Calculated properties

Calculations on the lithium platinum palladium antimonide LiPt4PdSb (space group P4/mmm) with PBEsol yield a ΔHf of -0.30 eV atom⁻¹.
Calculations on the bismuth lanthanum aluminum oxide Bi2LaAlO6 (space group P4/mmm) with vdW-DF2 (remark: doubtful: it includes the strain energy of another functional's geometry) yield a ΔHf of -1.88 eV atom⁻¹.